First-principles data

- WNbO$_4$ (Cmmm): DFT (LDA) electronic density of states near the Fermi level (within about 0.2 eV) 0.477 states/eV per atom
- Sc$_2$In$_3$AlN$_6$ (Pmm2), at 4 gigapascals: DFT-PBEsol m$_h$* (harmonic average over directions) 0.472 m_0
- ordered Hf$_{0.75}$Zr$_{0.25}$O$_2$ (P$\bar{4}$m2): SCAN calculated E$_g$ 4.9 eV
- HgHfCO (P3m1): MACE-MPA-0 (machine-learned potential) elastic modulus C$_{44}$ 20.87 GPa, isotropic Poisson ratio (VRH) 0.384, isotropic aggregate V$_P$ 3.957 km/s, transverse sound velocity v$_t$ of the polycrystalline aggregate 1.719 km/s, Debye temperature from elastic wave velocities 226.1 K